According to DFT (PBEsol), CrH2Sc (Pmmm, orthorhombic) (+1% strain applied along the [001] axis) has a longest distance from H to its first shell of neighbours of 1.983 Å and a mean transverse strain of -0.314 %. According to r2SCAN meta-GGA, CoHSe2 (Cmcm, orthorhombic) has a longest distance from H to its first shell of neighbours of 1.750 Å.